Zn₂SnO₄ (P₄₁₂₂) doped to 1.5×10²¹ cm⁻³ with Si on the Zn sublattice (6.25% of sites), neutral charge state, periodic dopant images, 4 O nearest neighbours, cell held at the pristine r2SCAN lattice, site symmetry 2 | r²SCAN (remark: not checked against measurements; another form is close in energy, and other methods may prefer it) | mean nearest-neighbor distance of Si: 1.668 Å | shortest nearest-neighbor distance of Si: 1.660 Å | longest nearest-neighbor distance of Si: 1.676 Å | displacement of Si from the lattice site: 0.02 Å | mean nearest-neighbor distance of the replaced atom in the undoped host: 1.994 Å | mean linear lattice strain if the cell were freed: 0.263 %